Simulation summary

T-phase (P4mm) BaTiO₃ (001) layer between two grounded Pt (001) contacts, 17 cation planes thick, ending in BaO, fcc Pt strained to fit the film, abrupt single-domain model, with Sr in place of all the outermost cations at its top interface, polarized toward the top interface, at the interface that the polarization points away from / r²SCAN+rVV10 (remark: not checked against measurements) / number of contacts per unit area between film O and electrode Pt atoms 6.4 per nm² / minimum d(O–Pt) across the interface (film O, electrode Pt) 2.11 angstrom / average O–Pt contact length (O in the film, Pt in the electrode) 2.11 angstrom / number of contacts per unit area between film Ba and electrode Pt atoms 31.8 per nm² / minimum d(Ba–Pt) across the interface (film Ba, electrode Pt) 2.88 angstrom / average Ba–Pt contact length (Ba in the film, Pt in the electrode) 3.54 angstrom